Simulation summary

Mg3 Ni2 (R-3) by DFT (r2SCAN) => Ni 3d contribution to N(E_F) in states per eV per Ni atom 0.59
Ti7 Zn3 (C2/m) by DFT (r2SCAN) => Ti 3d contribution to N(E_F) in states per eV per Ti atom 0.86, Zn 3d contribution to N(E_F) in states per eV per Zn atom 0.015
Y2RuCuC (P4/mmm) by DFT (r2SCAN) => Y 4d contribution to N(E_F) in states per eV per Y atom 0.51, Ru 4d contribution to N(E_F) in states per eV per Ru atom 0.49, Cu 3d contribution to N(E_F) in states per eV per Cu atom 0.11, C 2p contribution to N(E_F) in states per eV per C atom 0.16
Mn1 Ru3 Sc2 (P63/mmc) by DFT (r2SCAN) => Sc 3d contribution to N(E_F) in states per eV per Sc atom 0.54, Mn 3d contribution to N(E_F) in states per eV per Mn atom 0.52, Ru 4d contribution to N(E_F) in states per eV per Ru atom 1.13